DFT results

DFT (LDA) gives NaAgCl2 in P3m1 (remark: doubtful: it includes the strain energy of another functional's geometry) an energy of formation of -1.34 eV/atom.
DFT (LDA) gives hexagonal tungsten molybdenum tin sulfide W₂MoSnS₈ in P6̄m2, no. 187 (remark: doubtful: it includes the strain energy of another functional's geometry) an energy of formation of -0.75 eV/atom.
DFT (PBE) gives orthorhombic HgMg₃STe₃ in Pmm2, no. 25 a calculated smallest direct gap of 1.211 eV.
DFT (r2SCAN) predicts that orthorhombic Al-Mo compound AlMo in Cmmm, no. 65 (using the TiMo cell parameters) has a mean Fermi velocity of 5.366 10⁵ m/s.
DFT (PBEsol) predicts that orthorhombic niobium phosphide NbP in Pnma, no. 62 has an energy of formation of -0.97 eV/atom.
DFT (r2SCAN) predicts that B2NP in P3m1 has a volume of 8.8 Å³/atom.
PET-OMAD-S (machine-learned potential) predicts that trigonal NbSiC₂ in P3m1, no. 156 has a bulk modulus of 195 GPa.
CHGNet 0.3.0 (machine-learned potential) gives rhombohedral iron sulfide Fe₂S₃ in R3̄c, no. 167 ((0001) plane strained biaxially by +0.8%) a volume of 13.9 Å³/atom.